First-principles data

At the DFT-PBEsol level, MoFe3B4 in Pm shows a mean bond length between the Fe site and its 7 nearest neighbours of 2.174 Å.
At the DFT (r2SCAN) level, B2FeTi in P21/c shows a mean bond length between the Fe site and its 7 nearest neighbours of 2.275 Å.